r2SCAN run on orthorhombic TbPtGe2 in Immm, orthorhombic finished: shear modulus = 60.1 GPa, elastic modulus = 155 GPa, Poisson ratio = 0.29, theoretical density = 10.7 g/cm³, bulk modulus = 124 GPa, elastic anisotropy index Aᵁ = 0.40
r2SCAN run on α-Ga4GeO8 finished: shear modulus = 82.5 GPa, elastic modulus = 214 GPa, Poisson ratio = 0.30, theoretical density = 5.65 g/cm³, bulk modulus = 166 GPa, elastic anisotropy index Aᵁ = 0.65